Calculated properties

* α-quartz SiO2 (P3221), N on O's site next to S on O's site, charge +1, atom: S with 1 N at 1.74 Å and 2 Si at 2.19 to 2.29 Å, part of the defect: PBEsol ΔSCF on r2SCAN geometries (remark: such values missed their lab check, which had only other elements) ΔE$_B$(S 2p) relative to S_O (q = 0) 3.50 eV
* diamond cubic Si (Fd-3m), S on Si's site next to Sn on Si's site, charge 0, atom: S with 3 Si at 2.43 to 2.45 Å and 1 Sn at 2.63 Å, part of the defect: HSE06 ΔSCF on r2SCAN geometries (remark: such values missed their lab check, which had only other elements; one k-point can split like atoms by about 0.3 eV; less sure, as charge may have moved towards the hole) ΔE$_B$(S 2p) relative to S_Si (q = 0) -0.15 eV